formula, system, functional, result
one He atom on a free-standing trigonal prismatic (1H) WS2 monolayer with one top-plane S atom removed, activated complex for permeation, HSE06-D3(BJ) on r2SCAN+rVV10 geometries, calculated E_g at Γ (80-atom periodic sheet) 1.18 eV
single H2S molecule on pristine unsupported hexagonal BL SiO2, in its well within the opening, HSE06-D3(BJ) on r2SCAN+rVV10 geometries, calculated E_g at Γ (84-atom periodic sheet) 6.17 eV